AM05 gives A15 V3Sn in Pm-3n a density of states within about 0.4 eV of the Fermi energy of 1.380 states/eV per atom.
HSE06 gives LaFeC (lanthanum iron carbide) in P4/nmm, no. 129 a density of states within about 0.4 eV of the Fermi energy of 0.582 states/eV per atom and a highest zone-center phonon frequency of the computed cell of 654.5 cm⁻¹.